First-principles data

Q: What does TM give for a substitutional iodine impurity at the tellurium site (ITe) (site 3 of 4) in HfSnTe₄ (hafnium tin telluride) (P3m1) (1/16 substitution)?
A: The electronic density of states near the Fermi level (within about 0.4 eV) is 0.373 states/eV per atom.

Q: What does HISS give for a (10$\bar{1}$1)-oriented surface of Zr$_{2}$N$_{2}$Se (P6$_{3}$/mmc) (12.2 Å film) (remark: doubtful: it includes the strain energy of another functional's geometry)?
A: The γ$_{surf}$ is 1.86 J m-2.

Task: estimate the hybrid DFT (HSE06) result for a (101)-oriented surface of europium iron phosphide EuFe$_{2}$P$_{2}$ (I4/mmm) (3.5 Å film).
Answer: net magnetic moment μ 2.51 μB per atom

Q: What does PET-MAD-S 1.6 (machine-learned potential) give for a (100)-oriented surface of lanthanum aluminum silicide La$_{2}$AlSi (P2$_{1}$/m) (11.7 Å film)?
A: The γ$_{surf}$ is 1.12 J m-2.

Q: What does DFT (r2SCAN) give for a (11$\bar{2}$0)-oriented surface of indium cadmium titanium chloride InCdTiCl$_{6}$ (P312) (9.9 Å film)?
A: The net magnetic moment μ is 0.11 μB per atom.

Q: What does vdW-DF-cx give for a neutral aluminum self-interstitial in lanthanum rhodium aluminum germanide La$_{2}$Rh$_{4}$AlGe$_{3}$ (P$\bar{4}$m2) (30-atom cell)?
A: The electronic density of states near the Fermi level (within about 0.4 eV) is 0.542 states/eV per atom.

Task: estimate the mBEEF result for BaPt4Ge12 (Im-3).
Answer: electronic density of states near the Fermi level (within about 0.4 eV) 0.484 states/eV per atom

Q: What does DFT-PBEsol give for hafnium at the niobium position in potassium tantalum niobium oxide K$_{2}$TaNbO$_{6}$ (I4mm) (1 in 4) (remark: doubtful)?
A: The M$_{tot}$ per cell is 0.426 μ_B and the max. atomic spin moment m$_{s}$ is 0.022 μ_B.

Task: estimate the GAM result for a (110)-oriented surface of intermetallic Au$_{5}$Cu$_{2}$ (C2/c) (8.9 Å film).
Answer: electron work function 4.75 eV

Task: estimate the hybrid DFT (HSE06) result for a (100)-oriented surface of intermetallic ScPtCu (I4mm) (8.4 Å film) (remark: doubtful: it includes the strain energy of another functional's geometry).
Answer: γ$_{surf}$ 1.71 J m-2

Q: What does r2SCAN+D3(BJ)-ATM give for tin at the antimony position (site 3 of 5) in In$_{2}$Ga$_{4}$AsSb$_{5}$ (P3m1) (1 in 15) (remark: doubtful: the moment doesn't fit the electron count, so bands are partly filled on this k-mesh)?
A: The calculated HOMO-LUMO gap is 0.000 eV.

Task: estimate the DFT (r2SCAN) result for Mg$_{2}$ZnCdS$_{3}$Se (P4/mmm).
Answer: E$_{f}$ -1.10 eV per atom